Calculated properties

When cubic FeCoMn2 (space group F-43m) ((111) in-plane biaxial strain of +1%) is calculated with MACE-MPA-0 (machine-learned potential), the energy relative to the unstrained cell is 2.002 meV/atom and the mean in-plane stress, positive in tension is 2.806 GPa.
When Ti3C2Ge (space group P63/mmc) is calculated with LAK, the density of states within about 0.4 eV of the Fermi level is 0.310 states/eV per atom.
We ran GLLB-SC on trigonal Ga5AlAs6 (space group P3m1) and found that its theoretical smallest direct gap is 0.814 eV.
When hexagonal tungsten disulfide (WS2) (space group P63/mmc) (at 1 GPa) is calculated with PBE+D3(BJ), the change in volume is -1.743 %.